DFT results

HSE06 at r2SCAN's lattice run on tetragonal tin monoxide, H–Y defect pair (H_i–Y_Sn), charge 0, C4v symmetry, local vibrational mode: the 2nd highest of 2, a bend or wag of H across its bond to Y, 2-fold degenerate finished: harmonic wavenumber = 627 1/cm
ωB97M-V//ωB97X-D3(BJ) run on gaseous NbO2F, name: fluorodioxoniobium (remark: not checked against measurements) finished: IP_vert = 11.15 eV, adiabatic IP = 10.75 eV, vertical first electron affinity = 2.12 eV, adiabatic EA = 2.28 eV, vertical detachment energy (VDE) of the anion = 2.43 eV
rev-vdW-DF2 run on atomic N adsorbed on Ru(0001), with a quarter layer of O in hcp hollows (2×2), coverage 0.99 per nm² (remark: not checked against measurements) finished: adsorption energy, negative when adsorption is favourable = -5.65 eV, E_ads (vs. ½ N2) = -0.49 eV
detailed balance with unit sticking on optB88-vdW//rev-vdW-DF2 run on (CH3)3CNH2(ads) on Si-terminated WSi2(112), tetragonal phase (remark: the same calculation in rev-vdW-DF2 missed its lab check on binding energies) finished: log10 k_des (s⁻¹) at 200 °C = 2.9, log10 k_des (s⁻¹) at 300 °C = 5.4, log10 k_des (s⁻¹) at 400 °C = 7.1
ωB97M-V//ωB97X-D3(BJ) run on gaseous HSCH2CH2SH, name: 1,2-ethanedithiol finished: energy of the relaxed cation relative to the cation at the neutral geometry = -0.80 eV
optB88-vdW//rev-vdW-DF2 run on elementary step Mo(NH2)Cl3* → MoCl3* + NH2* on the Mo/N termination of β-Mo2N(001) (remark: the same calculation in rev-vdW-DF2 missed its lab check) finished: forward barrier Ea,fwd, referenced to the adsorbed reactant = 1.04 eV
transition-state theory on r2SCAN+rVV10 (no better than guessing on published processes) run on adsorbate-free Mo(110) against non-crystalline Si3N4 with 4.3 NH2 and 4.3 NH per square nanometre, initial uptake of bis(acetylacetonato)dioxomolybdenum after the inhibitor aniline (100 Pa; a full layer wherever it stays), under 10 Pa of precursor (remark: this method missed its lab check on sticking probabilities; first steps on ideal surfaces, not a film's selectivity; one patch of a glass that a learned potential made; the limits are for a further step that takes 1 s or no time; the slab has a lower form; this approach missed its lab check on selectivity; uptake on Mo(110) is rough; uptake on Si3N4 may be too low) finished: lower limit of log10 of the uptake-rate ratio Mo(110)/Si3N4 at 350 °C = -5.0, upper limit of the common logarithm of the uptake rate on Mo(110) divided by that on Si3N4, 350 °C = -3.4
RPBE ΔSCF on r2SCAN+rVV10 geometries run on 0.25 ML O(fcc)/Ir(111)-(2×2), Si atom (bonded to O and 3 C) of intact adsorbed SiMe3(OMe), areal coverage of 0.98 per square nanometer (remark: its lab check passed, but had no case like this; a bond of the surface opens) finished: Si 2p3/2 XPS peak position on a Fermi-referenced binding-energy scale calibrated with one measured line = 100.62 eV
transition-state theory on ωB97M-V//r2SCAN+rVV10 run on H/Si(001)-(2×1) with unrebonded SB-type steps, reaction SiHCl3(g) + H* → SiHCl2* + HCl(g) (exchange with a surface group; the two bonds swap partners) at a surface Si atom at a step's edge, periodic surface cell, 4.73 nm² (remark: not checked against measurements) finished: log10 of the number of barrier crossings per second per free site from the gas at 1 Torr, 400 °C = -15.3, log10 of the number of barrier crossings per second per free site from the gas at 1 Torr, 600 °C = -11.3, log10 of the number of barrier crossings per second per free site from the gas at 1 Torr, 800 °C = -8.7, log10 of the number of barrier crossings per second per free site from the gas at 1 Torr, 1000 °C = -6.9, lg(k/s⁻¹), adsorbed state → TS, at 400 °C = -6.8, lg(k/s⁻¹), adsorbed state → TS, at 600 °C = -2.3
DD-PBE0 on HSE06 geometries run on Si2N2O (space group Cmc21), vacancy of N, charge 0, spin 1/2, about C1 symmetry, nucleus: Si with 1 O at 1.62 Å and 2 N at 1.72 to 1.74 Å, with the most spin (remark: a lower, rearranged state exists; the state is in doubt) finished: atomic spin population (Voronoi partitioning) = 0.404 electrons
ωB97X-D3(BJ) run on gaseous ScF3⁻, doublet, anion of: scandium trifluoride finished: mode 1 harmonic frequency (6 modes sorted low to high) = 145 1/cm, mode 2 harmonic frequency (6 modes sorted low to high) = 152 1/cm, mode 3 harmonic frequency (6 modes sorted low to high) = 158 1/cm, mode 4 harmonic frequency (6 modes sorted low to high) = 536 1/cm, mode 5 harmonic frequency (6 modes sorted low to high) = 600 1/cm, mode 6 harmonic frequency (6 modes sorted low to high) = 601 1/cm
r2SCAN-D4//ωB97X-D3(BJ) run on dissociative electron attachment to gas-phase Si(O)HBr yielding H⁻ and SiOBr (remark: not checked against measurements) finished: minimum energy thermochemically required for the reaction at 0 K = 2.61 eV